crystal; system; functional; remark; result
Pbcn HfO2; εxx = εyy = +3% referred to the polar phase's (101) plane, this phase's own lowest-energy orientation; DFT-LDA; not checked against measurements; ΔE vs. polar Pca21 film 56.6 meV per formula unit
polar Pca2₁ phase of ZrO2 doped with N on 3.12% of anion sites and compensated by vacancies on 1.56% of O sites; (111) thin film, ε_biaxial = 0%, Zr32O61N2 supercell, coherent switching by interchange of the polar and spacer layers; r²SCAN+rVV10; not checked against measurements; "energy barrier for polarization reversal 50.3 meV per formula unit; relative energy of the reversed state (initial state = 0, dopants not redistributed) 33.0 meV per formula unit; spontaneous polarization Ps (half the switched charge along c) 50.8 μC/cm²; out-of-plane spontaneous polarization 29.6 μC/cm²"
a-In-Ga-O (cation ratio In:Ga = 3:1); "O atom (neighbours Ga at 1.96 Å (which has 4 O), Ga at 1.97 Å (4 O), In at 2.17 Å (4 O); 2.24 Å from the defect) at an O vacancy (charge +2; the missing O was bonded to 3 In and 1 Ga; nearest metals Ga at 2.0 Å, In at 2.3 Å, In at 2.7 Å, In at 2.8 Å and In at 3.1 Å)"; LAK ΔSCF on r²SCAN geometries; "not checked against measurements; a learned potential made the glass; without the cell's charged background, about 0.2 eV higher per unit of positive charge"; O 1s binding energy relative to the average for oxygen in the defect-free film 1.12 eV
clean TiN(100); one impact of a neutral 50 eV Ar atom, incident at 55° from the normal, on a line that passes 1.00 Å from N at the top and 0.68 Å from Ti 0.2 Å below the top, slab at 0 K, depths below the host's highest atom, negative above it; r²SCAN molecular dynamics; one trajectory, not a mean; "Ek(slab) after 26 fs 0.13 eV; Ek(slab) after 30.5 fs 1.63 eV; Ek(slab) after 44.7 fs 8.62 eV; Ek(slab) after 59.2 fs 12.79 eV; Ek(slab) after 76.9 fs 9.21 eV; Ek(slab) after 94.6 fs 10.06 eV"
otherwise H-saturated 4H-SiC(11-20); reaction H(g) + F* → HF(g) (abstraction by a radical) at a surface Si atom, H bonded to a neighbouring C, A = 1.07 nm² per cell; r²SCAN+rVV10; -; "TS distance between the H and F atoms that become bonded 1.10 angstrom; TS bond length of the Si–F bond that is cleaved 2.03 angstrom; lower bound on the magnitude of the imaginary frequency at the transition state 773 cm⁻¹"
Ir(CH2CHCH2)(CO)3(a) → Ir(CH2CHCH)(CO)3(a) + H(a) on the Ir(211) surface with a preadsorbed hydrogen density of 5.5 atoms/nm²; cell cross-section 1.82 nm^2; harmonic transition-state theory on RPBE//rev-vdW-DF2; "an adsorbed state may be short-lived; it may split as it lands; may be too fast, as any rise to the separated fragments isn't counted"; "decadic logarithm of the forward rate coefficient in s⁻¹ at 200 °C 6.0; decadic logarithm of the forward rate coefficient in s⁻¹ at 300 °C 7.2; decadic logarithm of the forward rate coefficient in s⁻¹ at 400 °C 8.0"
diffusion of the interstitial O along the (211) twin boundary in C11b MoSi2; -; RPBE; not checked against measurements; E_segr vs the same defect in bulk MoSi2 (<0 = bound) -1.91 eV
amorphous HfO2 on amorphous InGaZnO4; "O atom (bonded to 2 Ga at 1.84 to 1.88 Å and 1 In at 2.07 Å; 4.5 Å from the defect's centre; 4.3 Å into the amorphous InGaZnO4 from the other interface) at an O vacancy (charge +2; 6.5 Å into the amorphous InGaZnO4 from the interface) in a stack"; HSE; one small model of the interface; ground-state IAO charge of O -0.83 e